{"formula": "Pt3Ir5", "sg": "P4/mmm, No. 123", "case": "under 2.5 GPa pressure", "xc": "GGA-PBEsol", "lowest optical-branch frequency at the BZ center (negative for an imaginary mode) [cm^-1]": 52.53}
{"formula": "Ba3GeO5", "sg": "P-43m, No. 215", "xc": "PBEsol+D3", "remark": "doubtful", "harmonic average of the effective mass of holes over crystal directions [m_e]": 0.949}